Computed values

FeRh5In4 (space group P4/mmm)
functional: r²SCAN
(ρλ)_max (worst transport axis): 35.4 ×10⁻¹⁶ Ω m²

trigonal BaMg2Bi2 (space group P-3m1)
functional: r2SCAN+rVV10
average electron effective mass: 0.34 mₑ